NbB2 in P6/mmm, No. 191 / r2SCAN / frozen-ion bulk modulus K (uniform strain) 297 GPa